Computed values

At the PET-OMat-S (machine-learned potential) level, ordered Hg0.2Zn0.4Cd0.4S0.2Te0.8 in P1 (ordered, space group P1, 56% unlike pairs) shows a polycrystalline transverse sound velocity of 1.724 km s⁻¹ and a Debye temperature from elastic constants of 182.2 K.

At the EV93 level, Li2AgF3 in P-3m1 (pressure: 3 GPa) shows a median optical transition energy E_med of 9.878 eV.

According to SCAN, TiCr6Ge6 in P6/mmm has a N(E) within ~0.4 eV of EF of 0.777 states/eV per atom.

At the PBEsol level, bcc copper (pressure: 2 GPa) shows a N(E) within ~0.2 eV of EF of 0.304 states/eV per atom, a Fermi velocity averaged over the Fermi surface of 10.93 10⁵ m/s, a C11 of 168.0 GPa, a C12 of 177.4 GPa and a C44 of 120.2 GPa.